With DFT-r2SCAN, we obtain for Be3ZnSe3Te (Pm, No. 6) a heat of formation of -0.7 eV/atom.
With MS2, we obtain for BaSrCa2P2O (I4mm) a heat of formation of -1.8 eV/atom.
With DFT (LDA), we obtain for La2InSbTe6 (Cm, No. 8) a heat of formation of -0.8 eV/atom.
With MACE-MPA-0 (machine-learned potential), we obtain for SnO2 (Ibam) a heat of formation of -1.5 eV/atom. When SnO2 (tetragonal, P42/mnm) is measured, the formation enthalpy is -577.63 kJ/mol (298 K).
Calculations on In5N2PAs2 (Imm2, No. 44) with r²SCAN+SOC (remark: doubtful: it includes the strain energy of another functional's geometry) yield a heat of formation of -0.1 eV/atom.
Calculations on La2NbAsO8 (I-4m2, No. 119) with MACE-MPA-0+D3(BJ) (machine-learned potential) yield a heat of formation of -2.9 eV/atom.
With vdW-DF-cx, we obtain for RbK2TlCl4 (P2/m, No. 10) a heat of formation of -2.0 eV/atom.
Calculations on Ca2Zn2Al (Immm, No. 71) with DFT-PBEsol yield a heat of formation of -0.3 eV/atom.
Calculations on Y6Al2N (Fm-3m) with DFT-PBEsol yield a heat of formation of -0.6 eV/atom.
With DFT-PBEsol, we obtain for TiFeNiSi2 (I-4m2, No. 119) a heat of formation of -0.6 eV/atom.
Calculations on Mg3PtAu2 (P4/mmm, No. 123) with MS-PBEl yield a heat of formation of -0.7 eV/atom.
With PET-MAD-S 1.6 (machine-learned potential), we obtain for TaNb2V2 (Cm, No. 8) a heat of formation of 0.0 eV/atom.
With SevenNet-l3i5 (machine-learned potential), we obtain for Cd3In2O6 (R3m) a heat of formation of -1.2 eV/atom.
Calculations on Zr2MoRh (Fm-3m, No. 225) with r²SCAN+rVV10+SOC yield a heat of formation of -0.5 eV/atom.
With rVV10, we obtain for ordered ZrS0.5Se1.5 (Pm, No. 6) a heat of formation of -1.4 eV/atom.
With LAK, we obtain for RhCu4Al5 (P4/m, No. 83) a heat of formation of -0.4 eV/atom.
Calculations on TiTaNbIr (F-43m, No. 216) with RPA@r²SCAN yield a heat of formation of -0.5 eV/atom.
Calculations on Ag4Cd2InGa (Cmmm, No. 65) with DFT-HSE06 yield a heat of formation of 0.0 eV/atom.
Calculations on Mg3RhCu2 (P4/mmm, No. 123) with DFT-r2SCAN yield a heat of formation of -0.2 eV/atom.
Calculations on Ca2Mn3AgGe4 (C222, No. 21) with DFT-PBEsol (remark: doubtful) yield a heat of formation of -0.3 eV/atom.
Calculations on MgHfF6 (C2/m) with r²SCAN+D3(BJ)-ATM yield a heat of formation of -4.0 eV/atom.
Calculations on YScSi (P4/nmm) with SCAN yield a heat of formation of -0.7 eV/atom.
Calculations on Ru2Co (P63/mmc) with SevenNet-l3i5 (machine-learned potential) yield a heat of formation of 0.2 eV/atom.
With PET-OMat-S (machine-learned potential), we obtain for Y3Fe2In (P4/mmm, No. 123) a heat of formation of -0.1 eV/atom.
Calculations on Y2TaNbSi2 (P-4m2) with r²SCAN+D3(BJ)-ATM yield a heat of formation of -0.7 eV/atom.
Calculations on Fe3Ni4Ga (P4/mmm, No. 123) with DFT-r2SCAN yield a heat of formation of -0.2 eV/atom.
Calculations on SrCaNi2C2 (Fmmm, No. 69) with PET-OMat-S (machine-learned potential) yield a heat of formation of 0.0 eV/atom.
With r²SCAN+SOC, we obtain for BaCaIrGa (R3m) a heat of formation of -0.5 eV/atom.
With TM, we obtain for Ta2NbAu (P4/mmm, No. 123) a heat of formation of 0.0 eV/atom.
With MACE-MPA-0 (machine-learned potential), we obtain for Rb2Cu2TeSe (Amm2, No. 38) a heat of formation of -0.6 eV/atom.
Calculations on HfTi2ZrO8 (Imm2, No. 44) with DFT-HSE06 yield a heat of formation of -3.4 eV/atom.
Calculations on Na3As-type Li3P with DFT-r2SCAN yield a heat of formation of -0.8 eV/atom.